Within r2SCAN molecular dynamics, the recoil ejection of Br from the surface of initially clean Cu(111) with 9.1 Br atoms added per nm² (2.922 eV Br recoil perpendicular to and away from the surface, outermost site, 1 Br–Cu surface bond, cell area 0.66 nm², 0 K, one run) is found to have a F_restoring on Br at t = 22.33 fs of 1.48 eV/Å, a F_restoring on Br at t = 42.46 fs of 1.31 eV/Å, a F_restoring on Br at t = 71.3 fs of 1.00 eV/Å, a F_restoring on Br at t = 106.13 fs of 0.64 eV/Å and a F_restoring on Br at t = 147.98 fs of 0.35 eV/Å.